{"compound": "Li3SeO4F", "space_group": "P-43m", "method": "WC", "mean electron mass [electron masses]": 0.71}
{"compound": "trigonal GeSi3", "space_group": "P3m1, trigonal", "system": "+1.2% biaxial strain in the (0001) plane", "method": "ωB97X", "computed band gap [eV]": 5.2}
{"compound": "monoclinic Gd2Si2O7", "space_group": "C2/m, monoclinic", "system": "at 20 GPa", "method": "HSE06", "lowest optical phonon at the zone centre (negative if imaginary) [cm⁻¹]": 65.69}
{"compound": "Sr2Lu2Cu2Se3S3", "space_group": "Cm", "system": "+1.5% uniaxial strain along [010]", "method": "GGA-PBEsol", "energy relative to the unstrained cell [meV/atom]": 1.749, "uniaxial stress, positive in tension [GPa]": 1.725}
{"compound": "Zr8FeNiCo2", "space_group": "P422", "method": "GGA-PBEsol", "volume [Å³ per atom]": 18}
{"compound": "monoclinic BiBaBO4", "space_group": "C2/m, monoclinic", "method": "r²SCAN+D3(BJ)-ATM", "remark": "doubtful", "hole mass (harmonic mean over directions) [m_e]": 2.871}
{"compound": "trigonal Sn3Mg3S4Se2", "space_group": "P3m1, trigonal", "method": "r²SCAN", "bulk modulus [GPa]": 62}
{"compound": "tetragonal WVZr", "space_group": "P4/nmm, tetragonal", "system": "on the lattice of TiVW", "method": "AM05", "density of states within about 0.2 eV of the Fermi level [states/eV per atom]": 1.099}
{"compound": "hexagonal Sc2MgB6", "space_group": "P6/mmm, hexagonal", "method": "PET-MAD-S 1.6 (machine-learned potential)", "shear modulus (Hill average) [GPa]": 145.5, "Young's modulus (Hill average) [GPa]": 330.4, "elastic constant C11 [GPa]": 389.0, "elastic constant C12 [GPa]": 61.67, "elastic constant C13 [GPa]": 35.44, "elastic constant C33 [GPa]": 323.8}
{"compound": "orthorhombic Ga2InN2As", "space_group": "Imm2, orthorhombic", "system": "-0.75% biaxial strain in the (001) plane", "method": "GGA-PBEsol", "density of states within about 0.2 eV of the Fermi level [states/eV per atom]": 0.171, "energy relative to the unstrained cell [meV/atom]": 0.772, "mean in-plane stress, positive in tension [GPa]": -1.047}
{"compound": "tetragonal HgCuTi2", "space_group": "P4/mmm, tetragonal", "method": "r²SCAN", "computed band gap [eV]": 0.0}
{"compound": "rhombohedral TlHCl2", "space_group": "R-3m, rhombohedral", "method": "BEEF-vdW", "lowest optical phonon at the zone centre (negative if imaginary) [cm⁻¹]": -153.2}